DFT results

With optB86b-vdW, we obtain for the (0001) surface plane of Mo4Ti [R-3m] (film thickness 18.1 Å) (remark: doubtful: it includes the strain energy of another functional's geometry) a surface energy of 3.16 J/m2.